Calculated properties

RPBE//rev-vdW-DF2 run on reaction Cu(dmap)* + O* → Cu(CH3N(CH3)CH2C(CH3)O)* + OH* on Cu(111), dmap: 1-dimethylamino-2-propoxide (remark: this method puts whole depositions too far uphill) finished: energy of reaction with all species adsorbed separately = -0.58 eV
DD-r²SCAN run on GaInO4Zn [P2/m], interstitial O neighboring an interstitial H atom, cation-ordered structure, total magnetic moment 1 μB for q = +2 and 0 μB for q = +1, metastable configuration at q = +1 (remark: the pair isn't bound at some charges; such values missed their lab check) finished: lattice relaxation energy in charge state +1, starting from the relaxed structure of charge state +2 = 1.64 eV
r²SCAN+rVV10//rev-vdW-DF2 run on CH3O/Co(0001) (remark: the same calculation in rev-vdW-DF2 missed its lab check) finished: formation energy E_f with respect to gaseous CH4, H2O and H2 = 0.17 eV
r²SCAN+rVV10 run on CF2 on bare La2O3(0001) in its hexagonal polymorph, coverage 0.83 per nm², reacted: split into CO (with O from the surface, on La) and 2 × F (on La), 2 C-F bonds opened (remark: not checked against measurements; other products may be lower) finished: adsorption energy of the reacted state relative to the gas-phase molecule (negative if exothermic) = -4.55 eV
transition-state theory on r²SCAN+rVV10 run on ZrSiO4 with an amorphous structure, reaction Zr-O + H2O → Zr-OH + H-O of one molecule with one Zr-O bond, one typical bond, r = 2.12 Å, θ(Zr–O–Zr) = 109°/132° to it, nearest neighbors of attacked Zr: 7 O, of leaving O: 3 Zr (remark: not checked against measurements; a learned potential made the glass; other bonds change too; the search is unsure in glasses with a metal; includes the molecule's move from another atom, where it may react more easily; rough, as the saddle's unstable mode wasn't resolved; the attacked bond doesn't fully break; no tunnelling or back reaction) finished: log10 of the rate constant in s⁻¹ from the pre-reaction complex at 400 °C = -4.7, log10 of the rate constant in s⁻¹ from the pre-reaction complex at 900 °C = 2.6
r²SCAN+rVV10 run on wurtzite GaN, (0001) film at -3% biaxial strain finished: average Z*_Born(Ga) for directions perpendicular to c = 2.59 e, Z*33(Ga), mean, with axis 3 along c = 2.76 e, average Z*_Born(N) for directions perpendicular to c = -2.59 e, Z*33(N), mean, with axis 3 along c = -2.76 e
HSE06 run on B3Mo3Ni [Cmcm], crystal structure from r²SCAN, cell edges a, b, c in order of increasing length finished: ballistic-limit conductance per cross-sectional area, current crossing the (111) plane = 0.486 ×10¹⁵ S/m²
CCSD(T)//ωB97X-D3(BJ) run on gaseous Sb(NH2)3, name: triamidoantimony (remark: not checked against measurements) finished: vertical ionization potential = 8.81 eV, IE_ad = 8.22 eV
transition-state theory with Eckart tunneling on r²SCAN-D4//ωB97X-D3(BJ) run on vapor-phase reaction of Ir(acac)(CO)2 with CH3OH to form the oxidative-addition product IrH(CH3O)(acac)(CO)2, acac: acetylacetonate (remark: the same calculation in ωB97M-V missed its lab check on rates; may be far slower at low pressure) finished: log₁₀ of the second-order rate constant (cm³ molecule⁻¹ s⁻¹) in the infinite-pressure limit at 100 °C = -33.8, log₁₀ of the second-order rate constant (cm³ molecule⁻¹ s⁻¹) in the infinite-pressure limit at 200 °C = -29.8, log₁₀ of the second-order rate constant (cm³ molecule⁻¹ s⁻¹) in the infinite-pressure limit at 300 °C = -27.1, log₁₀ of the second-order rate constant (cm³ molecule⁻¹ s⁻¹) in the infinite-pressure limit at 400 °C = -25.1
HISS run on hydrogen interstitial defect in amorphous In-Ga-Zn oxide of metal composition In:Ga:Zn = 5:1:6, structure 4, 162 atoms per cell, EF = EC, μ = ½E(H2) (remark: a learned potential made the glass; not checked against measurements) finished: formation energy E^f[X^q] of the lowest-energy site, q = +1 = -0.69 eV, minimum formation energy across sites in the -1 charge state, excluding non-hydride configurations at -1 = 0.73 eV, defect formation energy at the lowest-energy site (q = -1, OH beside two trapped electrons) = 0.19 eV
r2SCAN run on β-MgPd3 [Pm-3m], r2SCAN structure finished: ballistic-limit conductance per cross-sectional area, current crossing the (001) plane = 0.875 ×10¹⁵ S/m², ballistic-limit conductance per cross-sectional area, current crossing the (110) plane = 0.922 ×10¹⁵ S/m², ballistic-limit conductance per cross-sectional area, current crossing the (111) plane = 0.929 ×10¹⁵ S/m²
r²SCAN-D4//ωB97X-D3(BJ) run on the gas-phase dissociative ionization e⁻ + pyrrole → C4H4N⁺ (SMILES C1=C[N]C=C1) + H + 2 e⁻ (remark: a ground state's spin is unsure) finished: thermodynamic threshold (T = 0 K) = 13.25 eV
r²SCAN+rVV10 run on amorphous Si4O5N2, one NO molecule (remark: not checked against measurements; a learned potential made the glass; the search can miss sites where the gas takes an electron or reacts; in some cells a structure isn't fully relaxed) finished: solution energy at the most stable site (relative to the free gas, negative if bound, median of 5 cells) = -0.34 eV, solution energy E_sol including ZPE at the lowest-energy site (vs. the free gas, negative = bound, median of 5 cells) = -0.29 eV
HSE06 run on cubic GaP, interstitial As atom (remark: a lower state may be missing; this method missed its lab check on levels) finished: emission linewidth at 300 K for hole capture by the -1 charge state = 0.27 eV
r2SCAN run on AlCu3 [Pmmn], interstitial Cl atom, with lattice parameters ordered a < b (remark: a host atom left its site as it relaxed) finished: relaxation volume in a 192-site supercell = 30.2 Å^3, minimum interatomic distance between the defect atom and Cu = 2.12 Å, Bader charge of the Cl defect atom = -0.83 e
scalar-relativistic ωB97M-V run on isolated Li⁰–Cr⁰ atom pair, lowest-energy electronic solution found, classical scattering integral over the repulsive part of the pair potential, energy as ECM (remark: not checked against measurements) finished: momentum-transfer cross section at 100 eV = 1.53 Å², momentum-transfer cross section at 300 eV = 0.741 Å², momentum-transfer cross section at 1000 eV = 0.297 Å², momentum-transfer cross section at 3000 eV = 0.109 Å²
B2GP-PLYP-D3(BJ)//ωB97X-D3(BJ) run on gas-phase dissociative electron attachment e⁻ + CuH(vtms) → Cu(vtms) + H⁻, vtms: vinyltrimethylsilane (remark: not checked against measurements) finished: thermodynamic threshold (T = 0 K) = 3.05 eV
r²SCAN+rVV10 run on a free-standing (001) film of 6 cation layers cut from polar orthorhombic (Pca21) Hf0.5Zr0.5O2, polar axis c, Hf and Zr in alternate planes, with 1 H2O taken up on each face and 1 × (H⁺ taken off on the positive face and H⁺ added on the negative face) per 26 Å² cell (remark: not checked against measurements; sensitive to the arrangement of H; the k-mesh can miss a band edge) finished: IE (positive polar face) = 6.90 eV, ionization energy of the negative polar surface = 5.81 eV, electron affinity of the positive polar surface = 2.68 eV, EA of the negatively polarized surface = 1.59 eV, theoretical band gap (counting any surface states) = 4.22 eV
r²SCAN+rVV10 run on bare W(110), reaction [C5H4N]* + Hf(NMe2)4 → NMe2* + [C5H4N]Hf(NMe2)3* (Hf(NMe2)4 = tetrakis(dimethylamido)hafnium) at a full inhibitor layer of pyridine (bound by pyridine → C5H4N* + ½ H2; 4.7 per nm²), less one molecule per cell,, 1.48 nm² cell (remark: not checked against measurements; from a constrained structure, not a true saddle; the true top may be higher) finished: ΔETS (vs. separated reactants) = 0.06 eV, reaction barrier from the adsorbed state = 1.21 eV
PBE0-D3(BJ) on r²SCAN+rVV10 geometries run on In2O3 with an amorphous structure, reaction In-O + H2O → In-OH + H-O of one molecule with one In-O bond, for one 2.02 Å In–O bond chosen for its low-energy transition state, attacked In coordinated by 6 O, leaving O by 3 In, In–O–In angles 98° and 138° to that bond (remark: a learned potential made the glass; the attacked bond doesn't fully break) finished: theoretical Eg (Γ point, TS) = 2.89 eV, theoretical band gap Eg of the simulation cell (Γ point, product) = 2.94 eV
CCSD(T)//PBE0-D3(BJ) run on gas-phase reaction Al(N(CH3)2)2Br → Al(N(CH3)2)2 + Br (remark: not checked against measurements) finished: ΔH_298K of reaction = 440.7 kJ mol⁻¹
HSE06 on r²SCAN+rVV10 geometries run on free-standing (-101) slab of monoclinic (P21/c) HfO2 with 8 cation layers, HF uptake: 1 per 35 Å² per face (remark: this method missed its lab check; sensitive to the arrangement of H; the k-mesh can miss a band edge) finished: bulk-referenced ionization potential (average of the two surfaces) = 8.46 eV
scalar-relativistic Hartree-Fock run on isolated B⁰–Sr⁰ atom pair, lowest electronic state found, unrestricted calculation (remark: unlike r2SCAN's) finished: number of unpaired electrons (nα − nβ) at r = 0.125 Å = 5, number of unpaired electrons (nα − nβ) at r = 0.15 Å = 5, number of unpaired electrons (nα − nβ) at r = 0.2 Å = 5, number of unpaired electrons (nα − nβ) at r = 0.25 Å = 5, number of unpaired electrons (nα − nβ) at r = 1.6 Å = 3
PBEsol ΔSCF on r²SCAN+rVV10 geometries run on α-cristobalite SiO2 (101) with silanol number αOH = 4.9 nm⁻² (single silanols), C atom (in C6H17N2OZr; bonded to 2 H, N and C; one of 2 alike) of the adsorbed product of the step O-Zr(NEtMe)3* + H2O → O-Zr(NEtMe)2(OH)* + HNEtMe (earlier: Zr(NEtMe)4 binds at O-H and loses NEtMe as HNEtMe), adsorption density 0.61 nm⁻² (remark: not checked against measurements; the product may have lower forms) finished: core-level C 1s binding-energy shift (relative to C bonded to 2 H, N and C in gaseous Zr(NEtMe)4) = -0.17 eV